formula, symmetry, theory, remark, result
RbSrSb, P4/nmm, PBEsol, -, second-order elastic constant C44 4.28 GPa; Poisson's ratio (Hill) 0.308; polycrystalline longitudinal elastic wave velocity v_l 2.640 km s⁻¹; polycrystalline transverse sound velocity 1.390 km s⁻¹; elastic-constant Debye temperature T_D 130.8 K
Fe4Co3, I4/mmm, EAM (force field), -, second-order elastic constant C44 127.6 GPa; Poisson's ratio (Hill) 0.331; polycrystalline longitudinal elastic wave velocity v_l 5.789 km s⁻¹; polycrystalline transverse sound velocity 2.907 km s⁻¹; elastic-constant Debye temperature T_D 431.1 K
Ti2Al3, I4/mmm, EAM (force field), doubtful: it relaxed to a cell whose proportions differ from the given one's by over 8%, second-order elastic constant C44 78.24 GPa; Poisson's ratio (Hill) 0.315
CsK2OCl, P4/mbm, PBEsol, -, second-order elastic constant C44 8.45 GPa; largest normal-mode wavenumber at the simulation cell's Brillouin-zone center 272.7 cm⁻¹; Poisson's ratio (Hill) 0.259; polycrystalline longitudinal elastic wave velocity v_l 3.399 km s⁻¹; polycrystalline transverse sound velocity 1.940 km s⁻¹; elastic-constant Debye temperature T_D 208.3 K
HgZn4S2Te3, R3m, Stillinger-Weber (force field), -, second-order elastic constant C44 22.79 GPa; Poisson's ratio (Hill) 0.344; polycrystalline longitudinal elastic wave velocity v_l 4.468 km s⁻¹; polycrystalline transverse sound velocity 2.181 km s⁻¹; elastic-constant Debye temperature T_D 247.2 K
Th2S2SeH2, R-3m, PET-OMat-S+D3(BJ) (machine-learned potential), -, second-order elastic constant C44 15.01 GPa; Poisson's ratio (Hill) 0.257
Fe6Co4PdNi, P4mm, SevenNet-0 (machine-learned potential), doubtful: it relaxed to a cell whose proportions differ from the given one's by over 8%, second-order elastic constant C44 74.41 GPa; Poisson's ratio (Hill) 0.326
K3H2F, P-3m1, HISS, -, second-order elastic constant C44 14.76 GPa; Poisson's ratio (Hill) 0.220; polycrystalline longitudinal elastic wave velocity v_l 4.564 km s⁻¹; polycrystalline transverse sound velocity 2.735 km s⁻¹; elastic-constant Debye temperature T_D 326.1 K
ZrNiAuAl, P-3m1, EAM (force field), -, second-order elastic constant C44 23.89 GPa; Poisson's ratio (Hill) 0.449; polycrystalline longitudinal elastic wave velocity v_l 3.776 km s⁻¹; polycrystalline transverse sound velocity 1.146 km s⁻¹; elastic-constant Debye temperature T_D 148.9 K
Ag4In, I4/m, PET-MAD-S 1.6 (machine-learned potential), -, second-order elastic constant C44 35.42 GPa; Poisson's ratio (Hill) 0.369
LaTa2Ru3, P4/mmm, PET-OMAD-S (machine-learned potential), -, second-order elastic constant C44 31.38 GPa; Poisson's ratio (Hill) 0.342; polycrystalline longitudinal elastic wave velocity v_l 4.431 km s⁻¹; polycrystalline transverse sound velocity 2.173 km s⁻¹; elastic-constant Debye temperature T_D 279.8 K
Mg3SnSe4, I-42m, PBEsol, -, second-order elastic constant C44 -4.80 GPa
Ta2Nb5N7, P-6m2, MACE-MPA-0 (machine-learned potential), -, second-order elastic constant C44 129.4 GPa; Poisson's ratio (Hill) 0.312
SrAu2AgAl2, P-3m1, PET-OMat-S (machine-learned potential), -, second-order elastic constant C44 26.55 GPa; Poisson's ratio (Hill) 0.288; polycrystalline longitudinal elastic wave velocity v_l 3.617 km s⁻¹; polycrystalline transverse sound velocity 1.973 km s⁻¹; elastic-constant Debye temperature T_D 235.3 K
Co3Pd, P63/mmc, MEAM (force field), -, second-order elastic constant C44 90.03 GPa; Poisson's ratio (Hill) 0.294; polycrystalline longitudinal elastic wave velocity v_l 6.753 km s⁻¹; polycrystalline transverse sound velocity 3.649 km s⁻¹; elastic-constant Debye temperature T_D 527.2 K
CaScAu4, P4/mmm, SevenNet-l3i5 (machine-learned potential), -, second-order elastic constant C44 30.52 GPa; Poisson's ratio (Hill) 0.359; polycrystalline longitudinal elastic wave velocity v_l 3.086 km s⁻¹; polycrystalline transverse sound velocity 1.445 km s⁻¹; elastic-constant Debye temperature T_D 177.8 K
Y4Ir2Pd, R-3m, PET-MAD-S 1.6 (machine-learned potential), -, second-order elastic constant C44 45.30 GPa; Poisson's ratio (Hill) 0.342; polycrystalline longitudinal elastic wave velocity v_l 3.703 km s⁻¹; polycrystalline transverse sound velocity 1.816 km s⁻¹; elastic-constant Debye temperature T_D 213.9 K
TiSn4S7Se3, P3m1, MACE-MPA-0+D3(BJ) (machine-learned potential), -, second-order elastic constant C44 10.90 GPa; Poisson's ratio (Hill) 0.248
Y3Rh2AuIn3, P-62m, PET-MAD-S 1.6 (machine-learned potential), -, second-order elastic constant C44 54.39 GPa; Poisson's ratio (Hill) 0.343
Sc3RuGa2Zn3, P-62m, PET-MAD-S 1.6 (machine-learned potential), -, second-order elastic constant C44 58.68 GPa; largest normal-mode wavenumber at the simulation cell's Brillouin-zone center 229.2 cm⁻¹; Poisson's ratio (Hill) 0.283; polycrystalline longitudinal elastic wave velocity v_l 4.775 km s⁻¹; polycrystalline transverse sound velocity 2.625 km s⁻¹; elastic-constant Debye temperature T_D 337.9 K
TaRu2Ge, I4/mmm, PET-OMAD-S (machine-learned potential), -, second-order elastic constant C44 94.83 GPa; Poisson's ratio (Hill) 0.339; polycrystalline longitudinal elastic wave velocity v_l 5.277 km s⁻¹; polycrystalline transverse sound velocity 2.602 km s⁻¹; elastic-constant Debye temperature T_D 357.3 K
SnGe3S6SeTe, R3m, PET-OMat-S (machine-learned potential), -, second-order elastic constant C44 23.15 GPa; largest normal-mode wavenumber at the simulation cell's Brillouin-zone center 309.6 cm⁻¹; Sn4S6SeTe–Ge4S6SeTe mixing energy (R3m endmembers as reference) 3.867 meV atom⁻¹; Poisson's ratio (Hill) 0.254; polycrystalline longitudinal elastic wave velocity v_l 4.212 km s⁻¹; polycrystalline transverse sound velocity 2.418 km s⁻¹
TiPt2Cu, I4/mmm, PET-OMat-S (machine-learned potential), -, second-order elastic constant C44 107.9 GPa; Poisson's ratio (Hill) 0.309
Ba3FeNb2O9, P-3m1, r²SCAN, -, second-order elastic constant C44 -216.2 GPa; largest normal-mode wavenumber at the simulation cell's Brillouin-zone center 738.7 cm⁻¹; highest spin moment of any atom 3.708 Bohr magnetons
Zr2Ni2InSb, I-42d, PET-OMat-S (machine-learned potential), -, second-order elastic constant C44 59.53 GPa; largest normal-mode wavenumber at the simulation cell's Brillouin-zone center 222.6 cm⁻¹; Poisson's ratio (Hill) 0.239; polycrystalline longitudinal elastic wave velocity v_l 5.082 km s⁻¹; polycrystalline transverse sound velocity 2.977 km s⁻¹; elastic-constant Debye temperature T_D 366.6 K
HfVGa, P4/nmm, PET-MAD-S 1.6 (machine-learned potential), -, second-order elastic constant C44 77.14 GPa; Poisson's ratio (Hill) 0.357
LaAg2Al2, I4/mmm, MACE-MPA-0 (machine-learned potential), -, second-order elastic constant C44 30.11 GPa; Poisson's ratio (Hill) 0.335; polycrystalline longitudinal elastic wave velocity v_l 4.103 km s⁻¹; polycrystalline transverse sound velocity 2.042 km s⁻¹; elastic-constant Debye temperature T_D 243.9 K
LaScAgGa, F-43m, PBEsol, -, second-order elastic constant C44 22.50 GPa; Poisson's ratio (Hill) 0.378; polycrystalline longitudinal elastic wave velocity v_l 3.798 km s⁻¹; polycrystalline transverse sound velocity 1.684 km s⁻¹; elastic-constant Debye temperature T_D 199.4 K
AlSiO3, P-31m, PBEsol, -, second-order elastic constant C44 58.95 GPa; Poisson's ratio (Hill) 0.261; polycrystalline longitudinal elastic wave velocity v_l 9.328 km s⁻¹; polycrystalline transverse sound velocity 5.303 km s⁻¹; elastic-constant Debye temperature T_D 793.7 K
HfV6Ge6, P6/mmm, PBEsol, -, second-order elastic constant C44 119.7 GPa; Poisson's ratio (Hill) 0.219; polycrystalline longitudinal elastic wave velocity v_l 6.384 km s⁻¹; polycrystalline transverse sound velocity 3.829 km s⁻¹; elastic-constant Debye temperature T_D 516.7 K
BaIrRhSi2, I-4m2, SevenNet-l3i5 (machine-learned potential), -, second-order elastic constant C44 34.89 GPa; Poisson's ratio (Hill) 0.291; polycrystalline longitudinal elastic wave velocity v_l 3.916 km s⁻¹; polycrystalline transverse sound velocity 2.125 km s⁻¹; elastic-constant Debye temperature T_D 257.0 K
Mg3Y3IrPt2, P-62m, MACE-MPA-0 (machine-learned potential), -, second-order elastic constant C44 48.08 GPa; Poisson's ratio (Hill) 0.324; polycrystalline longitudinal elastic wave velocity v_l 3.950 km s⁻¹; polycrystalline transverse sound velocity 2.014 km s⁻¹; elastic-constant Debye temperature T_D 242.4 K